First-principles data

Task: estimate the PBEsol result for a neutral S vacancy (V_S) (site 1 of 3) in triclinic ordered PbS0.625Se0.375 (space group P-1) (32-atom supercell, elemental reference states) (remark: doubtful).
Answer: E_form 2.09 eV

Q: What does PBEsol+SOC give for the (110) surface of CrIrAl2 (space group Fm-3m) (4.2 Å film)?
A: The electron work function is 4.70 eV.

Task: estimate the r2SCAN result for a neutral Ba vacancy (site 1 of 2) in Ba8Sb5Te (space group I-4) (28-atom cell).
Answer: mean outward NN displacement Δr around the defect -0.015 Å and maximum host-atom displacement 0.519 Å

Q: What does rMS-RPBEl give for a (100)-oriented surface of tetragonal GaIr2Ta (space group I4/mmm) (d_slab = 6.0 Å) (remark: doubtful: the cell isn't fully relaxed)?
A: The N(E) within ~0.2 eV of E_F is 0.881 states/eV per atom.

Task: estimate the r2SCAN+SOC result for orthorhombic AlNb5 (space group Cmmm) (remark: doubtful: it includes the strain energy of another functional's geometry).
Answer: formation energy -0.14 eV per atom

Q: What does vdW-DF3-opt2 give for a (100)-oriented surface of β-MoB (space group Cmcm) (d_slab = 6.3 Å)?
A: The N(E) within ~0.2 eV of E_F is 0.725 states/eV per atom.

Q: What does BEEF-vdW give for N substituting for O (1-fold site) in SeO2 (space group P212121) (1 in 16)?
A: The cell spin magnetic moment is 1 Bohr magnetons and the maximum spin magnetic moment on a single atom is 0.569 Bohr magnetons.

Q: What does r2SCAN give for orthorhombic GaTi2Ge3 (space group Amm2)?
A: The a-axis length is 3.671 Å, the unit cell dimension b is 3.660 Å and the c lattice constant is 14.17 Å.

Q: What does r2SCAN+D3(BJ) give for As-site Si (Si_As) (site 2 of 5) in triclinic Al3Ga3PAs5 (space group P1) (1 of 10 replaced)?
A: The calculated widest band gap in the vicinity of the Fermi level is 1.337 eV and the calculated HOMO-LUMO gap is 0.000 eV.

Task: estimate the PBEsol result for GaB2P3 (space group P3m1).
Answer: N(E) within ~0.4 eV of E_F 0.086 states/eV per atom

Task: estimate the r2SCAN result for Te-site Ta (Ta_Te) in hexagonal TeO3 (space group P6_322) (1 of 12 replaced).
Answer: cell spin magnetic moment 1 Bohr magnetons and maximum spin magnetic moment on a single atom 0.091 Bohr magnetons

Q: What does r2SCAN give for Ca-site Hf (Hf_Ca) in tetragonal InY2CaN (space group P4/mmm) (x_Hf = 25%)?
A: The N(E) within ~0.4 eV of E_F is 0.309 states/eV per atom.

Task: estimate the PBEsol result for F-site O (O_F) in cubic ZrFeF6 (x_O = 16.7%).
Answer: N(E) within ~0.4 eV of E_F 0.089 states/eV per atom, spin polarization near the Fermi level -32.21 %, cell spin magnetic moment 5 Bohr magnetons and maximum spin magnetic moment on a single atom 3.830 Bohr magnetons

Q: What does r2SCAN+D3(BJ)-ATM give for a (11-20)-oriented surface of rhombohedral Zn2CdMg2Se5 (space group R3m) (d_slab = 8.2 Å)?
A: The calculated lowest direct bandgap is 2.507 eV.

Q: What does LDA give for a neutral Cd vacancy (V_Cd) in tetragonal CdMgRb2F6 (space group P4/mmm) (40 atoms/cell) (remark: doubtful: the moment doesn't fit the electron count, so bands are partly filled on this k-mesh)?
A: The calculated widest band gap in the vicinity of the Fermi level is 4.733 eV and the calculated HOMO-LUMO gap is 0.000 eV.

Task: estimate the HSE06 result for TiV2Ir (space group Ama2) (remark: doubtful: it includes the strain energy of another functional's geometry).
Answer: formation energy -0.62 eV per atom

Task: estimate the r2SCAN result for a (11-20)-oriented surface of rhombohedral Ni3Pd2Co3 (space group R3m) (d_slab = 3.8 Å).
Answer: electron work function 4.47 eV

Q: What does HSE06 give for Bi-site Pt (Pt_Bi) in tetragonal Bi2O2Te (space group I4/mmm) (1 of 10 replaced)?
A: The calculated widest band gap in the vicinity of the Fermi level is 1.199 eV and the calculated HOMO-LUMO gap is 0.000 eV.

Q: What does HISS give for a (100) film of BaTiNiAs2 (about 12 Å thick, with Zr for the outermost Ti)?
A: The magnetization M is 0.00 Bohr magnetons per atom.

Q: What does PBEsol give for a (10-10)-oriented surface of trigonal Co2Y3 (space group P-3m1) (d_slab = 11.9 Å)?
A: The N(E) within ~0.2 eV of E_F is 0.807 states/eV per atom.

Task: estimate the BEEF-vdW result for Ni-site Zn (Zn_Ni) in monoclinic Ga8Ni4Ca (space group C2/m) (1 of 8 replaced).
Answer: N(E) within ~0.4 eV of E_F 0.347 states/eV per atom

Q: What does HSE12s give for Ca-site Sc (Sc_Ca) in orthorhombic Ti2CaO4 (space group Cmcm) (1 of 6 replaced)?
A: The N(E) within ~0.4 eV of E_F is 0.111 states/eV per atom.

Task: estimate the PBEsol result for the (11-20) surface of TiVC2 (space group P63/mmc) (4.5 Å film).
Answer: N(E) within ~0.2 eV of E_F 0.544 states/eV per atom

Task: estimate the r2SCAN result for a (11-20)-oriented surface of trigonal K6O2Se (space group P-31m) (d_slab = 3.4 Å).
Answer: calculated lowest direct bandgap 1.272 eV